Calculated properties

r2SCAN predicts that (0001) cleavage with Se replacing Ru atoms at the fracture plane in Ru [P63/mmc] (Γ_Se = 3.95 nm⁻² (1 per 4 primitive 2D cells), cell charge q = 0, cleaved between atomic planes spaced by 2.13 Å) has a rigid separation energy (at a rigid opening of 2.2 Å) of 3.920 J/m² and a rigid separation energy (rigidly separated, far apart) of 4.320 J/m².